DFT results

DFT (PBEsol) run on NiRhTe (space group F-43m, no. 216) (remark: doubtful) finished: heat of formation = -0.01 eV/atom
SCAN run on Ge12SiSn3 (space group R3m, no. 160) (remark: doubtful: it includes the strain energy of another functional's geometry) finished: heat of formation = 0.06 eV/atom
DFT (PBEsol) run on Pd2Pb3 (space group P63/mmc) finished: heat of formation = -0.20 eV/atom
r2SCAN meta-GGA run on TiW2NbCo8 (space group P3m1) finished: heat of formation = -0.04 eV/atom
MACE-MPA-0 (machine-learned potential) run on Ca2TiSnO6 (space group Fm-3m) finished: heat of formation = -2.73 eV/atom
PET-MAD-S 1.6 (machine-learned potential) run on Hg5ZnS2Te4 (space group P3m1) finished: heat of formation = -0.26 eV/atom
DFT (PBEsol) run on O6PbSb2 (space group Pmma, no. 51) finished: heat of formation = -1.30 eV/atom
BEEF-vdW run on CaO8SrTi4 (space group Amm2, no. 38) (remark: doubtful: it includes the strain energy of another functional's geometry) finished: heat of formation = -2.96 eV/atom